First-principles data

- rhombohedral V2Mn3CoGa2 in R3m, no. 160: PBE (remark: doubtful) net spin moment 0.23 Bohr magnetons per atom
- cubic TiCoBi in F-43m, no. 216, lattice parameters set to ZrCoBi values: r²SCANh net spin moment 0.00 Bohr magnetons per atom